First-principles data

crystal	space group	method	result
calcium titanium silicate	C2/c	GW (G0W0@r2SCAN)	calculated band gap 5.35 eV
BaSr2In2O6	I4mm	r2SCAN shifted to the HSE06 gap	refractive index at long wavelengths 1.94; electronic permittivity 3.78; refractive index at 589 nm 2.01; birefringence at long wavelengths 0.031; birefringence at 589 nm 0.042; onset of direct absorption at 1 per μm 3.09 eV